Calculated properties

monoclinic Sr2PO3F3 [Cc]
functional: r2SCAN meta-GGA
density ρ: 4.08 g/cm3
E_compound − E_competing phases: 21 meV atom⁻¹
atomisation energy per atom: 5.48 eV/atom